crystal  space group  functional  incompressibility [GPa]
AgBiSBr2  Cmcm, No. 63  GGA-PBEsol  46
NbTi2Se6  R-3, No. 148  rVV10  41
Cd4ZnS2Se3  Imm2, No. 44  Stillinger-Weber (force field)  61
Ga3AlP2Sb2  Pmm2, No. 25  LDA  70